Calculated properties

H⁺ release on reaction of aqueous [VO2F2]⁻ with H2O to form [VO2F2(OH)]²⁻ was studied in PBE0-D3(BJ)/SMD//B3LYP-D4 with 12 explicit outer waters (remark: the same calculation in ωB97M-V/SMD missed its lab check; the method's mean absolute error on like measurements is 2.2 log units), where its dissociation constant (pKa, 25 °C) equals 8.4. Within LC-ωPBE-D3(BJ)/SMD//B3LYP-D4 with no outer waters and a literature proton hydration energy, the equilibrium C6H8N3O2⁻(aq) ⇌ C6H7N3O2²⁻(aq) + H⁺(aq) (ligand, in any protonation state: L-histidinate) (remark: the same calculation in ωB97M-V/SMD missed its lab check; the method's mean absolute error on like measurements is 3.8 log units) is found to have a dissociation constant (pKa, 25 °C) of 20.7. the loss of H⁺ from [Pd(C3H4N2)(H2O)3]²⁺ to form [Pd(C3H4N2)(OH)(H2O)2]⁺ in aqueous solution (ligand, in any protonation state: imidazole) was studied in LC-ωPBE-D3(BJ)/SMD//B3LYP-D4 with no outer waters and a literature proton hydration energy (remark: the same calculation in ωB97M-V/SMD missed its lab check; the method's mean absolute error on like measurements is 4.1 log units), where its dissociation constant (pKa, 25 °C) equals 2.0. Within ωB97M-V/C-PCM//B3LYP-D4 with no outer waters and a literature proton hydration energy, the aqueous equilibrium [Cu(C5H7O2)(H2O)4]⁺ ⇌ [Cu(C5H7O2)(OH)(H2O)2] + H2O + H⁺ (ligand, in any protonation state: acetylacetonate) (remark: the same calculation in ωB97M-V/SMD missed its lab check) is found to have a dissociation constant (pKa, 25 °C) of 8.0. the loss of H⁺ from [Al(NO3)(H2O)5]²⁺ to form [Al(NO3)(OH)(H2O)4]⁺ in aqueous solution (ligand, in any protonation state: nitrate) was studied in ωB97M-V/SMD//B3LYP-D4 with no outer waters and a literature proton hydration energy (remark: this method missed its lab check; the method's mean absolute error on like measurements is 4.1 log units), where its dissociation constant (pKa, 25 °C) equals -2.4 and its Δ_rG° at 25 °C equals -13.8 kJ mol⁻¹. Within r2SCAN-D4/SMD//B3LYP-D4 with no outer waters and a literature proton hydration energy, the aqueous-phase deprotonation step [BF2(OH)(H2O)] → [BF2(OH)2]⁻ + H⁺ (remark: the same calculation in ωB97M-V/SMD missed its lab check; the method's mean absolute error on like measurements is 4.0 log units) is found to have a dissociation constant (pKa, 25 °C) of -0.2. Within DLPNO-CCSD(T)/CBS//B3LYP-D4 plus ωB97M-V/SMD solvation with no outer waters and a literature proton hydration energy, the aqueous-phase deprotonation step [Zn(SO4)(H2O)5] → [Zn(SO4)(OH)(H2O)4]⁻ + H⁺ (ligand, in any protonation state: sulfate) (remark: the same calculation in ωB97M-V/SMD missed its lab check; the method's mean absolute error on like measurements is 4.4 log units) is found to have a dissociation constant (pKa, 25 °C) of 12.1. the dissociation of [V(OH)2(H2O)4]⁺ into [V(OH)3(H2O)3] and H⁺ in aqueous solution was studied in ωB97M-V/C-PCM//B3LYP-D4 with no outer waters and a literature proton hydration energy (remark: the same calculation in ωB97M-V/SMD missed its lab check), where its dissociation constant (pKa, 25 °C) equals 7.1. the formation of neutral [VO(OH)3] from [VO2(H2O)4]⁺ in aqueous solution with release of H⁺ and 2 H2O was studied in ωB97M-V/SMD//B3LYP-D4 with no outer waters and a literature proton hydration energy (remark: this method missed its lab check; the method's mean absolute error on like measurements is 4.1 log units), where its dissociation constant (pKa, 25 °C) equals -10.6 and its Δ_rG° at 25 °C equals -60.5 kJ mol⁻¹. the loss of H⁺ from [Co(OH)(H2O)5]²⁺ to form [Co(OH)2(H2O)4]⁺ in aqueous solution was studied in PBE0-D3(BJ)/SMD//B3LYP-D4 with 12 explicit outer waters (remark: the same calculation in ωB97M-V/SMD missed its lab check; the method's mean absolute error on like measurements is 2.2 log units), where its dissociation constant (pKa, 25 °C) equals 4.5. Within ωB97M-V/SMD//B3LYP-D4 with no outer waters and a literature proton hydration energy, Si(C2H4NO2)2(OH)2(aq) + H2O = Si(C2H4NO2)2(OH)3⁻ + H⁺ (ligand, in any protonation state: glycinate) (remark: this method missed its lab check; the method's mean absolute error on like measurements is 4.1 log units) is found to have a dissociation constant (pKa, 25 °C) of 14.1 and a Δ_rG° at 25 °C of 80.4 kJ mol⁻¹. the aqueous-phase deprotonation step [PbF2(H2O)] → [PbF2(OH)]⁻ + H⁺ was studied in LC-ωPBE-D3(BJ)/SMD//B3LYP-D4 with no outer waters and a literature proton hydration energy (remark: the same calculation in ωB97M-V/SMD missed its lab check; the method's mean absolute error on like measurements is 4.1 log units), where its dissociation constant (pKa, 25 °C) equals 12.7. the aqueous equilibrium C10H9N2⁺ ⇌ C10H8N2 + H⁺ (ligand, in any protonation state: 2,2′-bipyridine) was studied in r2SCAN-D4/SMD//B3LYP-D4 with no outer waters and a literature proton hydration energy (remark: the same calculation in ωB97M-V/SMD missed its lab check; the method's mean absolute error on like measurements is 3.4 log units), where its dissociation constant (pKa, 25 °C) equals 7.3. Within PBE0-D3(BJ)/SMD//B3LYP-D4 with 12 explicit outer waters, Zn(C3H2O4)(H2O)4(aq) + H2O = Zn(C3H2O4)(OH)(H2O)4⁻ + H⁺ (ligand, in any protonation state: malonate) (remark: the same calculation in ωB97M-V/SMD missed its lab check; the method's mean absolute error on like measurements is 2.2 log units) is found to have a dissociation constant (pKa, 25 °C) of 10.1. Within LC-ωPBE-D3(BJ)/SMD//B3LYP-D4 with no outer waters and a literature proton hydration energy, the aqueous equilibrium [LaCl(H2O)7]²⁺ + H2O ⇌ [LaCl(OH)(H2O)7]⁺ + H⁺ (remark: the same calculation in ωB97M-V/SMD missed its lab check; the method's mean absolute error on like measurements is 4.1 log units) is found to have a dissociation constant (pKa, 25 °C) of 16.2. Within ωB97M-V/SMD//B3LYP-D4 with 12 explicit outer waters plus a DLPNO-CCSD(T) correction found without them, the aqueous equilibrium [Ge(C4H4O6)(OH)2(H2O)] + H2O ⇌ [Ge(C4H4O6)(OH)3(H2O)]⁻ + H⁺ (ligand, in any protonation state: L-tartrate) (remark: the same calculation in ωB97M-V/SMD missed its lab check; the method's mean absolute error on like measurements is 1.9 log units) is found to have a dissociation constant (pKa, 25 °C) of 3.5.